DFT results

r2SCAN meta-GGA run on ordered Cd₀.₂Mg₀.₈S₀.₄Se₀.₆ (space group No. 44) finished: calculated smallest valence-to-conduction band gap at the same k-point = 2.668 eV
QSGW run on AsBaLi (space group No. 194) finished: calculated smallest valence-to-conduction band gap at the same k-point = 1.943 eV
HSE06 hybrid DFT run on Al₃P₂Sb (space group No. 156), -0.8% uniaxial strain parallel to [112̄0] finished: calculated smallest valence-to-conduction band gap at the same k-point = 1.427 eV
B3PW91 run on ordered Mg₀.₂₅Cd₀.₅Zn₀.₂₅S₀.₂₅Se₀.₇₅ (space group No. 6) finished: calculated smallest valence-to-conduction band gap at the same k-point = 2.209 eV
B3PW91 run on AgAlSe2 (space group P3m1), -1.5% biaxial strain in the (0001) plane finished: calculated smallest valence-to-conduction band gap at the same k-point = 2.140 eV [experimental value: unstrained AgAlSe2 (chalcopyrite, I-42d): band gap = 2.55 eV]
HSE06 hybrid DFT run on Al4PBiSb2 (space group R3m) finished: calculated smallest valence-to-conduction band gap at the same k-point = 0.429 eV, directionally averaged hole effective mass (harmonic mean) = 0.167 m₀
HSE06 hybrid DFT run on AlB₂N₃ (space group No. 8), under biaxial strain of -1% in the (001) plane finished: calculated smallest valence-to-conduction band gap at the same k-point = 4.647 eV
HSE06 hybrid DFT run on BBe₂F₂FrO₃ (space group No. 155), under biaxial strain of -2% in the (0001) plane finished: calculated smallest valence-to-conduction band gap at the same k-point = 7.166 eV